Simulation summary

DFT (r2SCAN) predicts that ordered CdSnSe₀.₅S₁.₅ (I4/mmm, No. 139) has an E_f of -0.5 eV atom⁻¹.
r2SCAN+D3(BJ)-ATM gives C₂Cl₁₆Si₆ (P1̄, No. 2) (at 1.5 gigapascals) (remark: doubtful) a harmonic average of the effective mass of holes over crystal directions of 2.973 m_0.
revTPSS gives GaTlF₆ (R3̄, No. 148) (remark: doubtful) a harmonic average of the effective mass of holes over crystal directions of 2.762 m_0.
DFT (r2SCAN) predicts that Mg₂ScPt₉ (R3̄m, No. 166) (remark: doubtful: it includes the strain energy of another functional's geometry) has an E_f of -0.6 eV atom⁻¹.
SevenNet-0 (machine-learned potential) gives Ba₄NiNbO₈ (Cmmm, No. 65) a bulk modulus K of 73 GPa.
DFT (r2SCAN) gives LiLuH4 (I41/a) an E_f of -0.6 eV atom⁻¹.
DFT-PBEsol predicts that V₅CuOs₄ (P4/mmm, No. 123) has a bulk modulus K of 281 GPa.
DFT-PBEsol predicts that Fe₇Co₂Al₃ (Cm, No. 8) has a density of states N(E) averaged over approximately EF ± 0.4 eV of 0.900 states/eV per atom, a degree of spin polarisation around EF of -35.81 %, a max. atomic spin moment ms of 2.472 μ_B and an E_rel (reference: Immm ordering, 67% unlike pairs) of -38.26 meV per atom.
DFT (LDA) predicts that VW₃O₈ (Pmmn, No. 59) (remark: doubtful: it includes the strain energy of another functional's geometry) has an energy per atom referenced to the Immm atomic arrangement of -19.36 meV per atom.
MACE-MPA-0 (machine-learned potential) gives Re₃TiS₄Te₄ (R3m, No. 160) a lowest zone-center optical phonon frequency (negative if imaginary) of 70.67 cm-1.
hybrid DFT (HSE06) predicts that NaRhS2 (P-3m1) has an E_f of -1.0 eV atom⁻¹.
DFT-PBEsol gives Ru₄Fe₂NiAl₇ (C2/m, No. 12) an E_f of -0.6 eV atom⁻¹.
hybrid DFT (HSE06) gives TiSiP (P4/nmm) (+1.5% uniaxial strain along [110]) a density of states N(E) averaged over approximately EF ± 0.2 eV of 0.269 states/eV per atom.
PBE0 gives HgBe4S5 (I-4) a calculated electronic band gap of 4.9 eV.
DFT (r2SCAN) gives MnRu₂Ga (R3̄m, No. 166) (biaxially strained by -1.5% in the (101̄0) plane) a total magnetic moment per atom of 0.0 μB per atom.
DFT (r2SCAN) gives La₂CoAg (P2₁/m, No. 11) (+1.5% [010] uniaxial strain, lateral dimensions fixed) a density of states N(E) averaged over approximately EF ± 0.2 eV of 0.693 states/eV per atom.
WC gives Sc₄AsS₄ (I4/m, No. 87) a density of states N(E) averaged over approximately EF ± 0.2 eV of 0.291 states/eV per atom.
r2SCAN+rVV10 predicts that Ag₂InBi₃ (Amm2, No. 38) (remark: doubtful: it includes the strain energy of another functional's geometry) has an E_f of 0.1 eV atom⁻¹.
SOGGA predicts that MnNi₃S₄ (P4̄3m, No. 215) has an E_f of -0.6 eV atom⁻¹.
optPBE-vdW gives bismuth sulphide (Bi₂S₃) (P2₁/m, No. 11) (at the lattice parameters of Bi₂Se₃) a strong optical absorption onset E_onset at 10 μm⁻¹ of 1.966 eV, a R(589 nm) of 41.94 %, an optical constant n at 589 nm of 4.562, a k (589 nm) of 0.703, an optical constant n at 193 nm of 0.915 and a k (193 nm) of 1.345.
v2-sregTM gives Pt₃Se (Cmcm, No. 63) a density of states N(E) averaged over approximately EF ± 0.2 eV of 0.695 states/eV per atom.
rVV10 predicts that C3H5I5NNb (Pna21) (remark: doubtful) has an average electron effective mass of 3.38 m_0.
hybrid DFT (HSE06) gives Pb₂GeS₃ (Amm2, No. 38) (at the lattice parameters of Pb₂SnS₃) a calculated smallest direct gap of 1.682 eV.
optPBE-vdW gives SrNiGa₆ (P4/mmm, No. 123) an E_f of -0.4 eV atom⁻¹.
MACE-MPA-0 (machine-learned potential) predicts that Hf₃Nb₄N₇ (C2/m, No. 12) has a lowest zone-center optical phonon frequency (negative if imaginary) of 72.81 cm-1.
hybrid DFT (HSE06) predicts that La₂NiZrO₆ (R3̄, No. 148) (remark: not the ground state) has an E_f of -3.1 eV atom⁻¹.
HSE06+D3 predicts that LaClAt₂ (R3m, No. 160) has a second-order elastic constant C33 of 10.04 GPa, a second-order elastic constant C44 of 3.57 GPa and a Hill-averaged Poisson ratio of 0.327.
rVV10 predicts that Pt₃Ni₄Cu (I4/mmm, No. 139) has a total magnetic moment per atom of 0.4 μB per atom.
PET-MAD-S 1.6 (machine-learned potential) predicts that kesterite Cu₂HgSnSe₄ has a bulk modulus K of 57 GPa.
PBEsol+D3(BJ) predicts that C₄H₁₀Br₂CuN₁₀ (P1̄, No. 2) (remark: doubtful: the cells may be in different spin or electronic states, so their differences needn't come from the stated change) has a calculated electronic band gap of 0.6 eV.
GW (G0W0 from PBEsol) gives C22H12S2 (P21) (+4.5% shear strain between [010] and [100]) (remark: doubtful: the cells may differ in a second way, such as a distortion that only some of them made, so their differences needn't come from the stated change) a calculated electronic band gap of 2.7 eV.
PET-OMat-S (machine-learned potential) gives Li₂InMnSe₄ (P2/m, No. 10) an average volume per atom of 21 A^3/atom.